Simulation summary

PBEsol ΔSCF on HSE06+D3(BJ) geometries predicts that a W atom (bonded to 5 Se at 2.49 to 2.53 Å and 2 W at 3.08 Å; 2.5 Å from the defect's centre; 3.2 Å into the monolayer WSe2 from the other interface) at a Se vacancy (charge 0; 1.6 Å into the monolayer WSe2 from the interface) in a stack of amorphous HfO2 on monolayer WSe2 (remark: atoms' shifts narrowly missed their lab check; one small model of the interface) has a W 4f core-level binding-energy shift relative to the mean line inside the defect-free monolayer WSe2 of -0.03 eV, an initial-state part of the W 4f shift (relative to the mean line inside the monolayer WSe2 without the defect) of 0.01 eV and a final-state (screening) part of the W 4f shift (relative to the mean line inside the monolayer WSe2 without the defect) of -0.04 eV.

HSE06 ΔSCF on r2SCAN geometries gives Si on Hf's site next to W on Hf's site in monoclinic HfO2 [P21/c] (charge +2, atom: W with 7 O at 1.87 to 2.22 Å, part of the defect) (remark: such values missed their lab check, which had only other elements) a ΔE_B(W 4f) relative to W_Hf (q = +2) of -0.40 eV.